Simulation summary

* orthorhombic Na2HgCl4 in Cmmm, #65: r²SCAN+rVV10 bulk modulus B 20 GPa
* tetragonal Zn2Ga2Te3 in I41/amd, #141: r²SCAN+rVV10 bulk modulus B 50 GPa
* TlCuO in Cmcm: r²SCAN+U bulk modulus B 13 GPa
* monoclinic Si2Se3 in C2, #5: r²SCAN bulk modulus B 14 GPa
* Mg2OsAg in Fm-3m: r²SCAN bulk modulus B 110 GPa
* monoclinic ZrMo2N4 in Cc, #9: r²SCAN bulk modulus B 259 GPa
* orthorhombic Ti3Ir2PtBe6 in Immm, #71: r²SCAN bulk modulus B 196 GPa
* triclinic RuMo2Te4 in P-1, #2: r²SCAN+rVV10 bulk modulus B 47 GPa